First-principles data

r²SCAN run on YScAs2 [R-3m] finished: density of states within about 0.2 eV of the Fermi energy = 0.098 states/eV per atom, shear modulus (VRH average) = 57.88 GPa, Hill Young's modulus E_H = 141.8 GPa, c11 = 159.4 GPa, c12 = 44.01 GPa, c13 = 54.92 GPa